[r2SCAN] Cu2InScO4 [C2/m]: ΔE_f = -1.9 eV/atom
[r2SCAN] ordered In₀.₂₅Ga₀.₇₅As [Pm]: ΔE_f = -0.4 eV/atom
[optB88-vdW] titanium tungsten silicide TiW₅Si₄ [P4/mmm] (remark: doubtful: it includes the strain energy of another functional's geometry): ΔE_f = 0.2 eV/atom
[rSCAN] magnesium mercury beryllium telluride MgHgBe₂Te₄ [P3m1] (remark: doubtful: it includes the strain energy of another functional's geometry): ΔE_f = -0.5 eV/atom
[rev-vdW-DF2] hafnium tantalum nitride Hf₂TaN₃ [Immm] (remark: doubtful: it includes the strain energy of another functional's geometry): ΔE_f = -1.7 eV/atom
[SevenNet-l3i5+D3(BJ) (machine-learned potential)] sodium silver bromide Na₂AgBr₃ [Immm]: ΔE_f = -1.3 eV/atom
[LDA] VHf₂S₂Se₄ [C2] (remark: doubtful: it includes the strain energy of another functional's geometry): ΔE_f = -1.2 eV/atom
[r2SCAN] yttrium vanadium sulfide YVS₄ [I4₁/amd]: ΔE_f = -1.4 eV/atom